Computed values

We ran AM05 on Cd_{Au} in Y2Au in Pnma (1 in 8) and found that its electronic density of states near the Fermi level (within about 0.4 eV) is 0.864 states/eV per atom. When Sc8GeAs5 in I-4 is calculated with DFT (LDA), the electronic density of states near the Fermi level (within about 0.4 eV) is 0.876 states/eV per atom. We ran DFT (r2SCAN) on Fe_{Ti} in L21 TiCu2Al (1 in 8) and found that its electronic density of states near the Fermi level (within about 0.4 eV) is 0.398 states/eV per atom, its spin polarisation in the vicinity of the Fermi level is 0.96 %, its total magnetization of the cell is 4.623 μB and its maximum local spin moment is 3.136 μB. When neutral Cu_{Nb} in NbCu2 in P63/mmc (36-atom cell) is calculated with DFT (r2SCAN), the electronic density of states near the Fermi level (within about 0.4 eV) is 0.972 states/eV per atom. We ran r²SCAN+SOC on a potassium dopant on a titanium site (15-fold site) in intermetallic Ti5Sn3 in P6_3/mcm (substituted fraction x = 1/20) and found that its electronic density of states near the Fermi level (within about 0.4 eV) is 0.831 states/eV per atom. When Zr2TiSi2 in P4/mbm is calculated with vdW-DF, the electronic density of states near the Fermi level (within about 0.4 eV) is 0.861 states/eV per atom. We ran WC on TiSbSe in Immm and found that its electronic density of states near the Fermi level (within about 0.4 eV) is 0.363 states/eV per atom. When Zn_{Ti} in HfGa2-type TiAl2 (1 in 8) is calculated with hybrid DFT (HSE06), the electronic density of states near the Fermi level (within about 0.4 eV) is 0.334 states/eV per atom. We ran r²SCAN+D3(BJ) on NbMo3S4Se4 in P-6m2 and found that its electronic density of states near the Fermi level (within about 0.4 eV) is 0.209 states/eV per atom. We ran hybrid DFT (HSE06) on neutral vanadium on the Ta site (site 2 of 2) in Ta2NbV3N6 in P-6 (36-atom cell) and found that its electronic density of states near the Fermi level (within about 0.4 eV) is 0.175 states/eV per atom. When a neutral C-on-N antisite (site 1 of 5) in Ta5VCN5 in P3m1 (48-atom cell) is calculated with DFT (PBEsol), the electronic density of states near the Fermi level (within about 0.4 eV) is 0.346 states/eV per atom. When neutral O_{i} in Pd3AuP8 in R-3 (24-atom cell) is calculated with r²SCAN+D3(BJ), the electronic density of states near the Fermi level (within about 0.4 eV) is 0.305 states/eV per atom. When Ga_{B} in Fe2B in I4/mcm (25% Ga) is calculated with DFT (PBEsol), the electronic density of states near the Fermi level (within about 0.4 eV) is 0.836 states/eV per atom, the spin polarisation in the vicinity of the Fermi level is -20.51 %, the total magnetization of the cell is 15.06 μB and the maximum local spin moment is 1.947 μB. We ran DFT (LDA) on neutral v_{In} in ZrZnInAl in Pmmm (32-atom cell) and found that its electronic density of states near the Fermi level (within about 0.4 eV) is 0.312 states/eV per atom. When As_{Bi} in Au4InBiSb2 in I4/mmm (1 in 4) is calculated with DFT (PBEsol), the electronic density of states near the Fermi level (within about 0.4 eV) is 0.453 states/eV per atom. We ran DFT (LDA) on W2ReMo2S6Se4 in Cm and found that its electronic density of states near the Fermi level (within about 0.4 eV) is 0.363 states/eV per atom. We ran DFT (PBEsol) on neutral C_{i} in NbIr2Rh in P4/mmm (32-atom cell) and found that its electronic density of states near the Fermi level (within about 0.4 eV) is 0.460 states/eV per atom. We ran hybrid DFT (HSE06) on Ca2Rh4Sn3Sb in C222 and found that its electronic density of states near the Fermi level (within about 0.4 eV) is 0.379 states/eV per atom. We ran vdW-DF2 on Cd_{Sb} in Hf2Sb in I4/mmm (1 in 16) and found that its electronic density of states near the Fermi level (within about 0.4 eV) is 0.732 states/eV per atom. When Cd_{Sb} in BaAuSbSe3 in P21/m (1 in 4) is calculated with DFT (r2SCAN), the electronic density of states near the Fermi level (within about 0.4 eV) is 0.095 states/eV per atom. We ran DFT (LDA) on Y substituting for Pd in Pd2In3 in P-3m1 (16.7% Y) and found that its electronic density of states near the Fermi level (within about 0.4 eV) is 0.401 states/eV per atom. When Pb substituting for Nb (7-fold site) in Nb5Se4 in I4/m (1 in 15) is calculated with r²SCAN+SOC, the electronic density of states near the Fermi level (within about 0.4 eV) is 0.503 states/eV per atom. When neutral Va_{Ru} in MgVRu2 in P4/mmm (32-atom cell) is calculated with DFT (PBEsol), the electronic density of states near the Fermi level (within about 0.4 eV) is 0.736 states/eV per atom. We ran DFT (r2SCAN) on Mg_{Sc} in ScRhPt2 in P4/mmm (1 in 8) and found that its electronic density of states near the Fermi level (within about 0.4 eV) is 0.765 states/eV per atom.